First-principles data

DFT-r2SCAN predicts that an extra Rh atom in amorphous AlN (charge +2, mean over cells' lowest sites) (remark: a learned potential made the glass; charge or spin leaves the guest in some cells) has a Bader charge of Rh of 0.19 e and a net spin moment of 1 μB. r2SCAN on r2SCAN+rVV10 geometries gives a surface Rh atom (bonded to 9 Rh, and to Zn of the adsorbate; level with the adsorbate-free surface's top heavy atom; one of 3 alike) beside the adsorbed product of the step ZnEt* → Zn* + Et* (earlier: ZnEt2 dissociates at its bond to Et) on clean Rh(111) surface (adsorbed at a surface density of 1.01 × 10¹⁴ per cm²) (remark: the product may have lower forms) a Bader charge of Rh (ground state) of -0.13 e and a Bader charge of Rh (with the core hole, counting its charge) of -0.23 e. DFT-r2SCAN gives Rh on the Nb site (RhNb) in niobium nitride (NbN) [#187] a Bader charge of Rh of 0.09 e, a magnetic moment of Rh of 0 μB, a relaxation volume of 0.0 Å³, a shortest Rh-N distance of 2.16 Å and a shortest Rh-Nb distance of 2.59 Å. DFT-r2SCAN predicts that an excess Rh atom in non-crystalline HfAl<sub>2</sub>O<sub>5</sub> (charge +1 e, most stable site in each amorphous cell, cell-averaged) (remark: a learned potential made the glass) has a Bader charge of Rh of 0.49 e and a net spin moment of 0.0 μB. DFT-r2SCAN predicts that Rh on the B site (RhB) in titanium diboride (TiB<sub>2</sub>) [#191] has a Bader charge of Rh of -1.42 e, a magnetic moment of Rh of 0 μB, a relaxation volume of 16.2 Å³, a shortest Rh-B distance of 1.96 Å and a shortest Rh-Ti distance of 2.48 Å. DFT-r2SCAN gives Rh migration by the interstitial mechanism in W2N [I41/amd] a Bader charge of Rh (in the lowest state) of -0.97 e, a magnetic moment of Rh (in the lowest state) of 0 μB, a relaxation volume (in the lowest state) of 22.2 Å³, a shortest Rh-W distance (in the lowest state) of 2.31 Å and a shortest Rh-N distance (in the lowest state) of 2.72 Å. DFT-r2SCAN predicts that Rh diffusion via vacancies in tantalum nitride (TaN) [#187] (substitutional on the Ta site, paired with V_Ta) has a Bader charge of Rh (in the lowest state) of 0.32 e, a magnetic moment of Rh (in the lowest state) of 0 μB, a relaxation volume (in the lowest state) of -2.7 Å³ and a shortest Rh-N distance (in the lowest state) of 1.98 Å.